Simulation summary

crystal, space group, method, remark, result
Ac2Be2O5 (actinium beryllium oxide), #15, r2SCAN, without LO-TO splitting, top zone-centre optical mode 838 cm^-1
ordered Sr2Ge0.5Si0.5B2O7, #1, HSE06, -, calculated Eg^dir 6.10 eV